DFT results

DFT (PBE) gives Be2N (Fm-3m) a magnetization M of 0.00 μ_B/atom.

r2SCAN meta-GGA predicts that BaSrF4 (P4/mmm) has a magnetization M of 0.00 μ_B/atom.

r2SCAN meta-GGA gives TiAlKO4 (P6_3) a magnetization M of 0.00 μ_B/atom.

DFT (PBE) gives AlHf2Ge2 (P4/mbm) a magnetization M of 0.00 μ_B/atom.

r2SCAN+rVV10 gives InCs2Cl5 (Pnma) a magnetization M of 0.00 μ_B/atom.

r2SCAN meta-GGA predicts that CuAg2F6 (P2_1/c) has a magnetization M of 0.11 μ_B/atom.

r2SCAN meta-GGA predicts that BeZnLi4O4 (C2) has a magnetization M of 0.00 μ_B/atom.

r2SCAN meta-GGA predicts that Mg3LaN3 (P6_3/mmc) has a magnetization M of 0.00 μ_B/atom.

r2SCAN+rVV10 predicts that Bi2CaSrCs2 (Pccm) has a magnetization M of 0.00 μ_B/atom.

r2SCAN+U+rVV10 predicts that Fe2Cs6Cl5F7 (P4/mmm) has a magnetization M of 0.00 μ_B/atom.

r2SCAN meta-GGA predicts that Mg2LiNaF6 (R3) has a magnetization M of 0.00 μ_B/atom.

r2SCAN+rVV10 gives MoBrCl2 (Cmc2_1) a magnetization M of 0.00 μ_B/atom.